Computed values

Calculations on initially bare InP(110), after adsorbing 4.1 HBr per nm² (1.47 nm² cell) with r2SCAN+rVV10 (remark: this method missed its lab check on level shifts) yield a vacuum level offset between the modified and unmodified surfaces (modified minus unmodified), referenced to the bulk-like region of the slab of 1.07 eV.

With rev-vdW-DF2//r2SCAN+rVV10, we obtain for initially bare Si0.5Ge0.5(100), with buckled dimers (p(2×2)), after adsorbing 1.6 HCl per nm² (1.23 nm² cell) (remark: one random arrangement of the alloy; r2SCAN+rVV10 missed its lab check on level shifts) a vacuum level offset between the modified and unmodified surfaces (modified minus unmodified), referenced to the bulk-like region of the slab of 0.30 eV.